{"formula": "amorphous InGaZnO₄ generated with a cooling rate of 270 K/ps", "case": "O atom (bonded to 1 Ga and 3 Zn; 3.13 Å from the defect) at an O vacancy (charge +2; the missing O was bonded to 2 In and 2 Zn; nearest metals In at 2.2 Å, In at 2.4 Å, Zn at 2.7 Å, Zn at 2.9 Å and Zn at 3.1 Å)", "xc": "HSE06 on r²SCAN geometries", "remark": "such values missed their lab check; a learned potential made the glass", "¹⁷O QCC (C_Q) [MHz]": 1.87}